| compound | space group | case | method | result |
|---|---|---|---|---|
| tetragonal AlHf4N4 | I4/m | under 16 GPa | PBEsol | frequency of the lowest Γ-point optical mode (negative values denote imaginary frequencies) 146.7 cm⁻¹ |
| cubic AgCuSb | F-43m | - | BEEF-vdW | frequency of the lowest Γ-point optical mode (negative values denote imaginary frequencies) 100.5 cm⁻¹ |
| tetragonal Cs2HfBr5I | I4mm | +2% axial strain along [110] at fixed cross-section | PBEsol | frequency of the lowest Γ-point optical mode (negative values denote imaginary frequencies) 17.34 cm⁻¹; average high-frequency dielectric constant 3.581; mean long-wavelength refractive index 1.892 |
| InN | P-6m2 | - | r²SCAN | frequency of the lowest Γ-point optical mode (negative values denote imaginary frequencies) 196.2 cm⁻¹ |
| rhombohedral Hf2Ta3Pt | R-3m | in the unit cell of Hf2V3Pt | PBEsol | frequency of the lowest Γ-point optical mode (negative values denote imaginary frequencies) 93.08 cm⁻¹ |
| Si3C | C2/m | - | PET-OMat-S (machine-learned potential) | frequency of the lowest Γ-point optical mode (negative values denote imaginary frequencies) 92.18 cm⁻¹ |
| monoclinic Rb2ZrF4Cl2 | C2/m | - | r²SCAN | frequency of the lowest Γ-point optical mode (negative values denote imaginary frequencies) 31.23 cm⁻¹; average high-frequency dielectric constant 2.333; mean long-wavelength refractive index 1.527 |
| tetragonal CdAg2I4 | I-42m | - | r²SCAN | frequency of the lowest Γ-point optical mode (negative values denote imaginary frequencies) 29.83 cm⁻¹ |
| cubic BaPt4Cd | F-43m | - | PBEsol | frequency of the lowest Γ-point optical mode (negative values denote imaginary frequencies) 62.56 cm⁻¹ |
| Ga2AlSb3 | I-4m2 | +2.4% uniaxial strain along [100] | r²SCAN | frequency of the lowest Γ-point optical mode (negative values denote imaginary frequencies) 59.36 cm⁻¹; direction-averaged lattice contribution to the thermal conductivity at 300 K 36.13 W/(m·K); lattice thermal conductivity perpendicular to the c axis at 300 K 38.35 W/(m·K); mean κ_lat of the monoisotopic crystal at T = 300 K 36.86 W/(m·K) |
| ZnIn2SiP4 | I-42m | - | MACE-MPA-0+D3(BJ) (machine-learned potential) | frequency of the lowest Γ-point optical mode (negative values denote imaginary frequencies) 73.26 cm⁻¹ |
| CuSi | Immm | - | HSE06 | frequency of the lowest Γ-point optical mode (negative values denote imaginary frequencies) 66.66 cm⁻¹ |